Computed values

Q: What does rev-vdW-DF2 give for monoclinic calcium vanadium oxide CaV2O6 in C2/m?
A: The calculated band gap is 2.66 eV.

Task: estimate the r²SCAN result for cubic strontium germanide Sr2Ge in Fm-3m (uniaxial [111] strain of -0.5%).
Answer: calculated band gap 0.54 eV

Task: estimate the B1WC result for trigonal Cd5MgS2Te4 in P3m1.
Answer: calculated band gap 1.06 eV

Task: estimate the HSE06 result for cubic cobalt zinc carbide Co3ZnC in Pm-3m.
Answer: calculated band gap 0.00 eV

Task: estimate the HISS result for tetragonal cerium tin oxide CeSnO4 in P4/mmm ((001) in-plane biaxial strain of -3%).
Answer: calculated band gap 3.11 eV

Q: What does r²SCAN give for orthorhombic Pd6In3Ti2Ga intermetallic in Cmmm?
A: The calculated band gap is 0.00 eV.

Q: What does HSE06 give for orthorhombic Zn2Li2RbCsO4 in C222 (uniaxial [001] strain of +2%)?
A: The calculated band gap is 3.93 eV.

Task: estimate the HSE06 result for orthorhombic indium aluminum gallium arsenide InAlGa2As4 in Amm2.
Answer: calculated band gap 1.14 eV

Task: estimate the BLYP+SOC result for monoclinic AlCo3Pt2 intermetallic in P2/m (at the lattice parameters of FeCo3Pt2).
Answer: calculated band gap 0.00 eV

Task: estimate the TPSSh result for rhombohedral LaFClI in R3m.
Answer: calculated band gap 3.96 eV

Q: What does PBEsol give for tetragonal TiAu4 intermetallic in I4/mmm?
A: The calculated band gap is 0.00 eV.

Task: estimate the PBEsol result for Ta2AlC MAX phase in P63/mmc (-3% biaxial strain in the (11-20) plane, other dimensions held).
Answer: calculated band gap 0.00 eV
Experimentally, unstrained Ta2AlC (211 MAX phase, P63/mmc) has a band gap of 0 eV (a metal, no gap).